DFT results

r2SCAN, initial state alone predicts that Ca9Pd [#162] (element: Pd) has a site-averaged Pd 3d5/2 BE (initial-state approximation) of 335.82 eV and a range of initial-state Pd 3d5/2 binding energies across sites of 0.00 eV.